* InAlAsSb [R3m]: WC electronic density of states near the Fermi level (within about 0.4 eV) 0.056 states/eV per atom
* Pb$_{2}$Rh$_{3}$Se$_{2}$ [R$\bar{3}$m, No. 166], S$_{Se}$ defect, on 1 of 8 sublattice sites: DFT (PBEsol) electronic density of states near the Fermi level (within about 0.4 eV) 0.483 states/eV per atom
* Ti2TaNi2Al11 [P4mm], neutral Al vacancy (site 7 of 7), 32-atom cell: DFT (PBE) electronic density of states near the Fermi level (within about 0.4 eV) 0.421 states/eV per atom
* TiSi2 [C2/c]: DFT (PBEsol) electronic density of states near the Fermi level (within about 0.4 eV) 0.284 states/eV per atom
* Pt$_{3}$Si$_{4}$Zr [Pm, No. 6]: optB86b-vdW electronic density of states near the Fermi level (within about 0.4 eV) 0.468 states/eV per atom
* 1T-tantalum(IV) selenide, P$_{Se}$ defect, 12.5% P-doped, under -2.25% (0001) epitaxial strain: rev-vdW-DF2 electronic density of states near the Fermi level (within about 0.4 eV) 0.448 states/eV per atom
* ordered Sn$_{0.4}$Si$_{0.1}$Ge$_{0.5}$ [Imm2, No. 44]: PW91 electronic density of states near the Fermi level (within about 0.4 eV) 0.106 states/eV per atom
* copper (Cu), N$_{i}^{0}$ defect, 27-atom simulation cell: DFT (PBE) electronic density of states near the Fermi level (within about 0.4 eV) 0.317 states/eV per atom
* CSi$_{3}$ [Pmn2$_{1}$, No. 31], N$_{C}$ defect, on 1 of 8 sublattice sites: DFT (PBEsol) electronic density of states near the Fermi level (within about 0.4 eV) 0.170 states/eV per atom
* ordered Hf$_{0.25}$Zr$_{0.75}$N [Pm$\bar{3}$m, No. 221], S$_{N}$ defect (next to 6 Zr), on 1 of 32 sublattice sites: DFT (PBEsol) electronic density of states near the Fermi level (within about 0.4 eV) 0.316 states/eV per atom
* ordered Al$_{0.25}$Ga$_{0.75}$As [Pm$\bar{3}$m, No. 221]: DFT-LDA electronic density of states near the Fermi level (within about 0.4 eV) 0.482 states/eV per atom
* Al$_{9}$Sr$_{5}$ [R$\bar{3}$m, No. 166]: DFT (PBE) electronic density of states near the Fermi level (within about 0.4 eV) 0.456 states/eV per atom
* MoNbS$_{4}$ [R3m, No. 160], S$_{i}^{0}$ defect, 24-atom simulation cell: PBE+D3(BJ) electronic density of states near the Fermi level (within about 0.4 eV) 0.207 states/eV per atom
* Nb3VC2N2 [P3m1]: DFT (PBE) electronic density of states near the Fermi level (within about 0.4 eV) 0.544 states/eV per atom
* ordered Sn$_{0.5}$Ge$_{0.5}$P$_{0.5}$As$_{0.5}$ [Cm, No. 8], Sn$_{P}^{0}$ defect, 36-atom simulation cell: DFT (PBEsol) electronic density of states near the Fermi level (within about 0.4 eV) 0.304 states/eV per atom
* TaZrTe2S2 [P2/m]: vdW-DF-cx electronic density of states near the Fermi level (within about 0.4 eV) 0.473 states/eV per atom, ΔH$_{mix}$ relative to TaZrS$_{4}$ (P2/m) and TaZrTe$_{4}$ (P2/m) 15.55 meV atom⁻¹